First-principles data

rearranged model of F-containing a-Al2O3 with HF adsorbed at an areal density of 3.6 nm⁻², removal of one surface atom as H2O(g), 1.11 nm^2 surface supercell
functional: RPBE//r2SCAN+rVV10
remark: not checked against measurements; a rebuilt layer, which a real surface needn't reach; an upper bound; one patch of a glass that a learned potential made
removal energy at the easiest site found, with any ligands taken from the surface: 0.89 eV

zincblende aluminum arsenide [F-43m], fluorine-on-arsenic substitution (F_As), BTE-RTA, T = 300 K, off-centre F with q = +2, n_def = 1 × 10^20 cm^-3, phonon–electron scattering omitted
functional: r2SCAN + T-matrix and Boltzmann transport
remark: this method missed its lab check on dopants that give free carriers; the defect's scattering is probably a little low
phonon frequency at 50% cumulative lattice thermal conductivity: 1.3 THz
phonon mean free path at 50% cumulative thermal conductivity: 350 nm

aqueous B(OH)2-NHBH2, before any attack on the bond shown by the dash
functional: B3LYP-D4/C-PCM
length of the B–N bond to the leaving group: 1.450 Å

isolated system of one neutral krypton atom and one neutral tantalum atom, spin-polarized (unrestricted), lowest state found
functional: scalar-relativistic r2SCAN
number of spin-up minus spin-down electrons with the atoms 1.4 Å apart: 3
number of spin-up minus spin-down electrons with the atoms 1.5 Å apart: 3
number of spin-up minus spin-down electrons with the atoms 1.6 Å apart: 3
number of spin-up minus spin-down electrons with the atoms 1.8 Å apart: 3
number of spin-up minus spin-down electrons with the atoms 2 Å apart: 3
number of spin-up minus spin-down electrons with the atoms 2.2 Å apart: 5

intermediate in the aqueous cleavage of the Si-C bond of Si(OSiH3)(OH)2-CH3 (a cluster model of a low-k organosilicate) by acid hydrolysis with H3O⁺, 3 further explicit waters, etchant at 1 mol/L, dissociative path; at this point: with the bond broken and nothing in its place
functional: ωB97M-V/SMD//B3LYP-D4
Si-C Wiberg bond order (bond to the leaving group): 0.04
IAO charge on the central Si atom: 2.00 e
partial charge on the leaving carbon from intrinsic atomic orbital analysis: -0.70 e

amorphous HfO2 with 6.7 OH per nm², reaction [C6H5N]H* + HfCp(NMe2)3 → [C6H5N]Hf(C5H5)(NMe2)2* + HNMe2 (HfCp(NMe2)3 = (cyclopentadienyl)tris(dimethylamido)hafnium) at a full inhibitor layer of aniline (bound by aniline + OH* → C6H6N* + H2O; 4.2 per nm²), less one molecule per cell,, 1.19 nm² cell
functional: ωB97M-V//r2SCAN+rVV10
remark: not checked against measurements; one patch of a glass that a learned potential made; the separated products may be too high
reaction energy between isolated reactants and isolated products: -0.23 eV

gaseous Si(SH)3, name: tris(sulfanyl)silicon
functional: ωB97M-V//ωB97X-D3(BJ)
S 3p component of the MO emptied upon vertical ionization: 44 %
Si 3p component of the MO emptied upon vertical ionization: 34 %
Si 3s component of the MO emptied upon vertical ionization: 18 %
hole-orbital weight outside the occupied free-atom shells (vertical ionization): 4 %
root-mean-square orbital radius r_rms of the electron removed by vertical ionization: 2.1 Å

amorphous InGaZnO4 of low density (5.24 g/cm³), In atom (bonded to 4 O; to 5 O without the defect; 3.44 Å from the defect) at interstitial H (charge -1; as a hydroxyl; nearest metals Zn at 2.7 Å, In at 2.7 Å, Ga at 3.0 Å, Ga at 3.1 Å and In at 3.2 Å)
functional: DFT (r2SCAN)
remark: not checked against measurements; a learned potential made the glass; metals trap two of the electrons, and in HSE06 such forms are almost never as stable as charge +1; includes a lasting rearrangement of the glass; without the cell's charged background, about 0.2 eV higher per unit of positive charge; with the core hole its sign may differ
ΔEB(In 1s, initial state) with respect to the pristine-film In average: -0.06 eV
ΔEB(In 1s, initial state) with respect to the same site in the defect-free cell: 0.09 eV

clean W(110) surface, reaction Hf(NMe2)4 → C8H23HfN4* + H* (by C-H scission; Hf(NMe2)4 = tetrakis(dimethylamido)hafnium) at a full inhibitor layer of butanal (bound by butanal → C4H7O* + ½ H2; 4.0 per nm²), surface cell area 1.48 nm², p = 10 Pa
functional: transition-state theory on r2SCAN+rVV10
remark: not checked against measurements; a product has no bond to the surface, and might desorb; an unconfirmed saddle; assumes that the H is carried off; with estimated vibrations
common logarithm of the net per-site reaction rate in s⁻¹ at 150 °C, competition from other reactions ignored: -13.7
common logarithm of the net per-site reaction rate in s⁻¹ at 250 °C, competition from other reactions ignored: -12.4
common logarithm of the net per-site reaction rate in s⁻¹ at 350 °C, competition from other reactions ignored: -11.4

clean Ru(0001) surface, trimethylaluminium adsorbed on a full inhibitor layer of (dimethylamino)trimethylsilane (bound by SiMe3(NMe2) → SiC5H14N* + ½ H2; 1.9 per nm²), simulation cell cross-section 1.57 nm²
functional: transition-state theory on rev-vdW-DF2//r2SCAN+rVV10
remark: not checked against measurements; the inhibitors move aside, over an unknown barrier; with estimated vibrations
Arrhenius parameter Ea of molecular desorption at 250 °C: 0.64 eV
150 °C rate constant for desorption as the intact molecule, as log10(k/s⁻¹): 10.9
250 °C rate constant for desorption as the intact molecule, as log10(k/s⁻¹): 12.3

(001)-(2×1) surface of Si, clean away from the reaction site, reaction SiCl3* → SiCl2* + Cl* (decomposition of an adsorbed fragment; the group's Cl moves to a surface Si atom that is two bonds from its site, and its Si atom bonds to a surface Si atom that is two bonds from its site) at the two atoms of one dimer (Si-SiCl3 and Si-Cl), periodic surface cell, 2.36 nm²
functional: transition-state theory on HSE06-D3(BJ)//r2SCAN+rVV10
remark: r2SCAN+rVV10 missed its lab check on barriers; a state with two lone dangling bonds may have a lower, spin-polarized form
log10 of k in 1/s for the activated step at a temperature of 400 °C: 6.2
log10 of k in 1/s for the activated step at a temperature of 600 °C: 7.8
log10 of k in 1/s for the activated step at a temperature of 800 °C: 8.7
log10 of k in 1/s for the activated step at a temperature of 1000 °C: 9.4

OH-terminated α-cristobalite SiO2(101) with 4.9 single Si-OH groups per nm², band of the O-H stretch of OH bonded to Si (2 modes per cell) at the reacting site before the step O-H* + Mo(NtBu)2(NMe2)2 → O-Mo(NtBu)2(NMe2)* + HNMe2, supercell cross-section 1.6 nm²
functional: DFT (PBEsol)
remark: such values missed their lab check in r2SCAN+rVV10
mean harmonic wavenumber weighted by IR intensity: 3587 cm-1